Calculated properties

Calculations on AgFeO₄ [I4̄, No. 82] with optB86b-vdW (remark: doubtful: it includes the strain energy of another functional's geometry) yield a formation energy per atom of -0.65 eV/atom.
With MACE-MPA-0 (machine-learned potential), we obtain for AlMo [Pmma, No. 51] a formation energy per atom of -0.11 eV/atom.
With r2SCAN, we obtain for In₂GaBBi₂Sb₂ [Pmm2, No. 25] a formation energy per atom of 0.15 eV/atom.
Calculations on B₃As₂Sb [P4̄m2, No. 115] with RPA@r²SCAN yield a formation energy per atom of 0.02 eV/atom.
Calculations on ordered Ga₀.₅Al₀.₅S [P6̄m2, No. 187] with LDA yield a formation energy per atom of -0.85 eV/atom.
Calculations on Mg3BN3 [P4/mmm] with SevenNet-0 (machine-learned potential) yield a formation energy per atom of -0.90 eV/atom.
With optB88-vdW, we obtain for Sc₃Se₂S₂ [C2/m, No. 12] (remark: doubtful: it includes the strain energy of another functional's geometry) a formation energy per atom of -2.01 eV/atom.
Calculations on WVSe₂Te₂ [P3m1, No. 156] with LDA (remark: doubtful: it includes the strain energy of another functional's geometry) yield a formation energy per atom of -0.38 eV/atom.
With optB88-vdW, we obtain for TiTaSi₂As₂ [P4mm, No. 99] a formation energy per atom of -0.51 eV/atom.
Calculations on CsSbO₂ [C2/c, No. 15] with r2SCAN yield a formation energy per atom of -1.69 eV/atom.
Calculations on ordered PbS₀.₅Se₀.₅ [C2/m, No. 12] with WC (remark: doubtful: it includes the strain energy of another functional's geometry) yield a formation energy per atom of -0.53 eV/atom.
With PBEsol, we obtain for Al₂GaPN₂ [P3m1, No. 156] a formation energy per atom of -0.75 eV/atom.
Calculations on dimagnesium titanate (Mg₂TiO₄) [C2/m, No. 12] with SevenNet-0 (machine-learned potential) yield a formation energy per atom of -2.82 eV/atom. Measurements on Mg2TiO4 (Fd-3m) find a formation enthalpy of -2164 kJ/mol, or -3.2041 eV/atom (298 K).
Calculations on lutetium sesquiselenide (Lu₂Se₃) [R3̄c, No. 167] with PBEsol yield a formation energy per atom of -1.76 eV/atom.
Calculations on VZnAgO₄ [I4̄, No. 82] with LDA yield a formation energy per atom of -1.78 eV/atom.
Calculations on HfTi3Si2C6 [P3m1] with LDA (remark: doubtful: it includes the strain energy of another functional's geometry) yield a formation energy per atom of -0.07 eV/atom.
Calculations on ScTaO4 [P21/c] with r²SCAN+D3(BJ) yield a formation energy per atom of -3.48 eV/atom.
With r²SCAN+SOC, we obtain for Ga5NAs4 [I-4] a formation energy per atom of -0.40 eV/atom.
Calculations on PtScAs [F4̄3m, No. 216] with r2SCAN yield a formation energy per atom of -1.26 eV/atom.
With SevenNet-l3i5 (machine-learned potential), we obtain for BiCu₂LaO₂S₂ [P4mm, No. 99] a formation energy per atom of -1.37 eV/atom.
Calculations on Cu₂ZrYGe₂ [P6̄m2, No. 187] with LDA yield a formation energy per atom of -0.68 eV/atom.
Calculations on MgZn5O6 [C222] with r2SCAN yield a formation energy per atom of -1.83 eV/atom.
With rVV10, we obtain for Cu2TlBSe4 [I-4] a formation energy per atom of -0.10 eV/atom.
With BLYP, we obtain for Hf10PbSi [C2/m] (remark: doubtful: it includes the strain energy of another functional's geometry) a formation energy per atom of 0.00 eV/atom.